First-principles data

Compound & Space group & System & Theory & Electronic density of states near the Fermi level (within about 0.4 eV) [states/eV per atom] \\
\hline
Ti2Nb2C3 & P-1 & neutral Nb-on-Ti antisite, 28-atom cell & HSE06 & 0.303 \\